At the a learned potential, on slabs that it relaxed and DFT didn't level, Fe2O3 (Ia-3) shows an area-weighted surface energy of the Wulff shape (MLIP-relaxed slabs, no DFT relaxation) of 1.14 J/m², a Wulff area fraction of the main facet family from slabs relaxed with a machine-learning potential but not with DFT of 98 %, a flatness of the equilibrium crystal shape from slabs relaxed with a machine-learning potential rather than DFT of 1, a Wulff shape elongation (MLIP-relaxed slabs, no DFT relaxation) of 1 and a Wulff particle sphericity Ψ (surface slabs relaxed by a machine-learning force field, not DFT) of 0.85. At the r²SCAN+rVV10 level, a (11-26)-oriented surface of In4HgAs4Se (R3m) (remark: perhaps lowered by a distortion) shows a surface formation energy of 0.76 J/m².